DFT results

At the binary-encounter-Bethe (BEB) theory on Hartree-Fock orbitals with an ωB97M-V threshold level, gaseous VOF3 (name: trifluorooxovanadium) (remark: not checked against measurements; Hartree-Fock's electronic state may differ from DFT's) shows a Maxwellian-averaged ionization rate coefficient at an electron temperature of 2 eV of 1.4e-17 m³/s, a Maxwellian-averaged ionization rate coefficient at an electron temperature of 3 eV of 2.4e-16 m³/s, a Maxwellian-averaged ionization rate coefficient at an electron temperature of 5 eV of 2.9e-15 m³/s and a Maxwellian-averaged ionization rate coefficient at an electron temperature of 10 eV of 2.5e-14 m³/s. At the r2SCAN+rVV10 level, 4H-SiC(0001), with one H on each top Si atom, after adsorbing 2.0 HF per nm² (0.98 nm² supercell) (remark: a rebuilt layer, which a real surface needn't reach; from a provisional projection; on the hexagonally stacked one of this polytype's two terraces) shows a mean ICOHP per F-Si bond, added F with 1 Si neighbors of -8.59 eV and a mean fluorine–silicon bond order (ICOBI) for added fluorine bound to 1 Si of 0.65. At the GGA-PBEsol level, polar orthorhombic ZrO2 with Ce substituting for 12.5% of the cations (biaxially strained (0%) (111) film, one Zr28Ce4O64 special quasi-random supercell, monodomain state, direction 1 the long axis and direction 3 the polar axis, with P measured from fluorite) (remark: not checked against measurements) shows a piezoelectric coefficient e33 of -1.58 C m⁻², a piezoelectric coefficient e31 of -1.26 C m⁻², a piezoelectric coefficient e32 of -1.59 C m⁻², a piezoelectric coefficient e15 of -0.15 C m⁻² and a piezoelectric coefficient e24 of 0.79 C m⁻². According to rev-vdW-DF2, OH(ads) on TiSi2(021) (C49 structure, Si termination, a < c < b) has a q_ads (Bader) of -0.80 e, a work function change upon adsorption at one adsorbate per 1.36 nm² of -0.21 eV and a highest-frequency harmonic mode of the adsorbate of 3576 1/cm. According to HSE06-D3(BJ)//r2SCAN+rVV10, the etch step (*Ge)2(*GeF)GeF → the surface without it + GeF2(g) (GeF2 leaving, with its neighbour's F; once the site has reacted with 1 F2) on clean Ge(100)-p(2×2) with buckled dimers (1.28 nm² supercell) (remark: not checked against measurements; for the first to leave a perfect terrace; it's only for a move to another site) has a ΔE_rxn before desorption of the products of 2.35 eV. According to r2SCAN+SOC, AlB2-type LuB2 (P6/mmm, No. 191) (crystal structure from r2SCAN) has a ⟨v_F⟩ of 7.59 ×10⁵ m/s. At the HSE level, Sr_Al in alpha-Al2O3 (R-3c, No. 167) (remark: a lower state may be missing; a charge may not be stable; the host's gap may be too narrow; not checked against measurements) shows a transition level ε(+/0) measured from the VBM of 1.06 eV, a transition level ε(+/0) measured down from the CBM of 7.05 eV, a transition level ε(0/-) measured from the VBM of 1.27 eV and a transition level ε(0/-) measured down from the CBM of 6.84 eV. According to LAK on r2SCAN geometries, the F-43m phase of SiGe with P-for-Ge substitution at 6.25% of the Ge positions (doping level 1.5×10²¹ cm⁻³) (ordered alloy, neutral dopants in a periodic supercell, undoped r2SCAN lattice parameters, without SOC) (remark: not checked against measurements; the sampled k-points may miss some valleys) has a penetration of the Fermi level into the conduction band of the impurity-free host with as many electrons in a uniform positive background of 0.348 eV.